Relaxed structures from a DFT study of the gas-phase ligand exchange SiHCl3 + Ga(CH3)3 → SiHCl2CH3 + Ga(CH3)2Cl

They can include metastable forms and fragments. Learned potentials proposed many of the starting structures.

The products' complex (3 C, 3 Cl, 1 Ga, 10 H and 1 Si atoms, singlet), relaxed in ωB97X-D3(BJ):
18
pbc="F F F"
Cl -0.497 -0.928 -1.954
Si -2.237 0.052 0.869
H -2.946 0.138 -0.413
Cl -0.644 1.405 0.786
Cl -3.47 0.809 2.319
Ga 1.054 0.318 -1.004
C -1.619 -1.6 1.392
H -0.951 -2.021 0.628
H -1.083 -1.516 2.35
H -2.476 -2.278 1.529
C 2.124 -0.674 0.298
H 2.667 0.007 0.972
H 1.49 -1.338 0.904
H 2.864 -1.301 -0.225
C 1.382 1.988 -1.963
H 2.025 1.798 -2.837
H 0.434 2.412 -2.326
H 1.884 2.73 -1.324
